DFT results

At the DFT (PBE) level, an isolated sheet of S$_{2}$Se$_{4}$Zr$_{3}$ shows an IP of 5.90 eV.
According to DFT (r2SCAN), a neutral missing Mo atom (site 2 of 2) in Mo$_{2}$N$_{3}$Ru in Cc, monoclinic (36-atom supercell) has a density of states within about 0.4 eV of the Fermi energy of 0.479 states/eV per atom.
At the DFT (r2SCAN) level, a neutral missing N atom in CHfNTi in R3m, rhombohedral (28-atom supercell) shows an average outward breathing displacement of the defect's nearest neighbours of 0.072 Å and a largest atomic shift in the host crystal of 0.106 Å.
According to DFT (PBEsol), NbSi$_{4}$Ti in P2$_{1}$/m, monoclinic has an atomic volume of 14.3 Å3/atom.
According to HSE06@PBE, ordered Hf$_{0.75}$Zr$_{0.25}$O$_{2}$ in P$\bar{4}$m2, tetragonal has a calculated width of the largest electronic gap close to E$_{F}$ of 6.405 eV and a calculated electronic gap between occupied and empty levels of 6.405 eV.
According to DFT (PBE), the (001) face-centered cubic gold surface (6.2 Å thick film) has a density of states within about 0.2 eV of the Fermi energy of 0.308 states/eV per atom.
When FeCr2O4 (Fd-3m) is measured, a = 8.393 Å (spinel). At the DFT (PBE) level, spinel iron chromite shows an a-axis length of 8.396 Å.
At the rev-vdW-DF2 level, a neutral missing W atom in ordered W$_{0.5}$Mo$_{0.5}$Se$_{1.5}$Te$_{0.5}$ in P3m1, trigonal (24-atom supercell, elemental reference states) shows a ΔE$_{f}$ of 2.97 eV.